First-principles data

| Compound | Case | Theory | Remark | Calculated electronic band gap of the thin slab in the transition structure, with surface states included [eV] |
|---|---|---|---|---|
| Ge(100)-(2×1), with one F on each dimer atom | etch step (*Ge)GeF3 + H2O(g) → *GeH + GeF3(OH)(g) (H2O breaking the last Ge-Ge back bond; once the site has reacted with 2 F2), 1.28 nm² cell | HSE06-D3(BJ)//r2SCAN+rVV10 | its k-points omit Γ, so the gap may be too wide; other bonds change too; the saddle covers only a later part of the step | 1.81 |